Computed values

compound & case & functional & remark & min E_seg vs. substitutional solute in bulk RuAl (E_seg < 0: segregation favored) [eV] \\
\hline
Ru substituting for Al at the Σ3 (111)[1-10] symmetric tilt grain boundary in CsCl-type RuAl & one antisite atom per 0.62 nm² & r2SCAN & not checked against measurements & -0.34 \\